Computed values

non-crystalline In-Zn oxide of metal composition In:Zn = 5:1, In atom (bonded to 6 O; 3.61 Å from the defect) at an O vacancy holding two H (charge +2; as one H on metal and a hydroxyl; the missing O was bonded to 2 In and 1 Zn; nearest metals Zn at 1.9 Å, In at 2.3 Å, In at 2.5 Å, Zn at 2.7 Å and In at 3.4 Å) by r²SCAN (remark: such values missed their lab check, which had only other elements; a learned potential made the glass) => ¹¹⁵In NMR quadrupolar coupling parameter C_Q -190 MHz, quadrupole asymmetry parameter η 0.80
non-crystalline In-Zn oxide of metal composition In:Zn = 2:1, In atom (bonded to 6 O at 2.12 to 2.23 Å), defect-free, quenched sample 6 by r2SCAN with semicore states (remark: such values missed their lab check, which had only other elements; a learned potential made the glass) => ¹¹⁵In NMR quadrupolar coupling parameter C_Q -110 MHz
In-Ga-Zn oxide (amorphous, 3:1:1 metal atomic ratio), In atom (bonded to 5 O; 3.74 Å from the defect) at interstitial H (charge +1; as a hydroxyl; nearest metals In at 2.5 Å, Ga at 2.6 Å, Zn at 2.6 Å, In at 2.6 Å and In at 2.7 Å) by HSE06 on r2SCAN geometries (remark: such values missed their lab check, which had only other elements; a learned potential made the glass) => ¹¹⁵In NMR quadrupolar coupling parameter C_Q 354 MHz